Formula, Space group, System, expt., Theory, Remark, Computed bandgap energy [eV]
Ru2Al3, I4/mmm, +3.38% shear strain between [100] and [001], -, HSE06, -, 0.00
HfZrO₄, "Cmmm, orthorhombic", pressurized to 12 GPa, -, HSE06, -, 5.39
CdTe, -, "ε_[110] = -1.6%, uniaxial", "unstrained CdTe (F-43m): band gap 1.4 eV (298 K, direct)", HSE06, -, 1.45
MgPd2In, Fm-3m, on the lattice of TiPd2In, -, HSE06, -, 0.00
1T-SiTe₂, "P3̄m1, trigonal", with the lattice vectors of AsTe₂, -, HSE06, -, 0.00
MoAs2, P-6m2, -, "MoAs2 (C2/m): band gap 0 eV (a metal, no gap)", WC, -, 0.00
Pd7In, I4/mmm, +1% uniaxial strain along [100], -, r2SCAN, -, 0.00
Mg₅HgO₆, "Amm2, orthorhombic", -, -, MVS, -, 1.07
La₂Ni₄ZnGe₃, "P4̄m2, tetragonal", with the lattice vectors of La₂Rh₄ZnGe₃, -, TM, -, 0.00
2H-CuAlO2, P63/mmc, "-4.5% uniaxial strain along [1-100], other dimensions held", -, GLLB-SC, -, 3.36
SnWO₅, "Amm2, orthorhombic", with the lattice vectors of IrWO₅, -, HSE06, doubtful, 0.83
Mg₂Ga₂Se₃Te₂, "P3̄m1, trigonal", with the lattice vectors of Mg₂Al₂Se₃Te₂, -, LDA, -, 0.91
Pb₂MgSnTe₄, "R3m, rhombohedral", -, -, sX-LDA, -, 0.54
TiSn2S6, P-31m, -, -, rVV10, -, 0.00
MgZnCd5Te7, Cm, at 3 GPa, -, HSE06, -, 2.00
MgGePAs, "I2₁2₁2₁, orthorhombic", -, -, HSEsol, -, 1.88